An added Cu atom in TaN (space group P-62m) (having taken the site of one N, which it pushed off) was studied in r²SCAN, where its Cu Bader charge equals -0.78 e, its local magnetic moment on Cu equals 0 μ_B, its relaxation volume ΔV_rel equals 15.7 Å³, its minimum Cu-N distance equals 1.94 angstrom and its minimum Cu-Ta distance equals 2.27 angstrom.
A Cu atom (in CuH3N2; bonded to N, and to O of the surface) of the adsorbed product of the step O-Cu(hfac)* + N2H4 → O-Cu(NHNH2)* + Hhfac (earlier: Cu(hfac)2 binds at O-H and loses hfac as Hhfac) on SiO2(101) (α-cristobalite, single SiOH: 4.9 nm⁻²) (adsorbed at a surface density of 0.61 × 10¹⁴ per cm²) was studied in r2SCAN on r2SCAN+rVV10 geometries (remark: the product may have lower forms), where its ground-state q_Bader(Cu) equals 0.63 e, its final-state partial charge on Cu from Bader analysis, including the charge of the core hole equals 1.30 e, its on-site spin magnetic moment μ_s of Cu (ground state, no core hole) equals 0.12 μ_B, its local spin moment m_s(Cu) with the core hole present equals 0.02 μ_B and its adsorbate's uptake of Bader electrons in response to core ionisation (overstates the charge transfer) equals 0.16.
A surface Cu atom (bonded to 9 Cu, and to O of the adsorbate; 0.1 Å above the adsorbate-free surface's top heavy atom; one of 4 alike) beside the adsorbed product of the step O2 → O* + O* (O2 dissociates at its O-O bond) on adsorbate-free Cu (111) facet (adsorbed at a surface density of 1.14 × 10¹⁴ per cm²) was studied in r2SCAN on r2SCAN+rVV10 geometries (remark: the product may have lower forms), where its ground-state q_Bader(Cu) equals 0.23 e and its final-state partial charge on Cu from Bader analysis, including the charge of the core hole equals 0.71 e.
one Cu interstitial in phosphorus-doped silica glass with one P per eight Si (total charge 0, sample mean over the set of cells) was studied in r²SCAN (remark: the glass is a bond-switching model), where its QTAIM charge of Cu at the transition state of migration equals 0.30 e and its deformation energy of the glass at the diffusion transition state equals 0.82 eV.
Substitutional Cu on the Ni site in Ni2Al3 (space group P-3m1) was studied in r²SCAN, where its Cu Bader charge equals -2.04 e, its local magnetic moment on Cu equals 0 μ_B, its relaxation volume ΔV_rel equals 2.2 Å³, its minimum Cu-Al distance equals 2.46 angstrom and its minimum Cu-Ni distance equals 2.70 angstrom.
Na on Cu's site next to a vacancy of Cu in Cu2O (space group Pn-3m) (charge -1, atom: Cu with 2 O at 1.83 to 1.86 Å, 2.9 Å from the defect) was studied in r²SCAN, where its Cu Bader charge q (ground state) equals 0.53 e and its Δq_Bader(Cu) relative to the pristine bulk equals -0.02 e.